revPBE run on PdAg3 [No. 139], (100)-oriented surface, 8.2 Å film finished: work function Φ = 4.31 eV
LDA run on BiBr3 [C2/m] finished: K_0 = 15 GPa